First-principles data

With HSE06 on r²SCAN+rVV10 geometries, we obtain for a free-standing (100) film of 6 cation layers cut from antipolar orthorhombic (Pbca) HfO2 (indexed on a 10.0 × 5.2 × 5.0 Å cell, with 1 HCl taken up on each face per 26 Å² cell) (remark: not checked against measurements; the bare film is only metastable) a ΔE per adsorbed HCl with respect to the clean film (negative when adsorption is favored) of -1.917 eV.